Within PBEsol, Hf₂SnO₆ [P3̄m1] (under 7.5 GPa) is found to have a dilatation ΔV/V of -2.823 %.
Within PBEsol, PbSnO₂Se [I4mm] (under 6 GPa) is found to have a dilatation ΔV/V of -7.450 %.
Within PBE, RbPbI₂Br [P4/mmm] (under 1 GPa) is found to have a dilatation ΔV/V of -5.348 %.
Ge₂ZrTiO₆ [P4/mmm] (under 8 GPa) was studied in PBE, where its dilatation ΔV/V equals -4.348 %.